interstitial O near the interface of amorphous Al2O3 on amorphous SiO2, 0.3 Å into the amorphous SiO2 from interface 2, bonded to 1 Al + 1 O + 1 Si at charge 0, bonded to 3 Al at charge -2 | TASK (remark: one site in one model; shallow levels aren't counted; its depth differs with its charge) | equilibrium trap charge state with EF at Ev of a-Al2O3 0.00 e | stable charge state with the Fermi level at the conduction band minimum of a-Al2O3 -2 e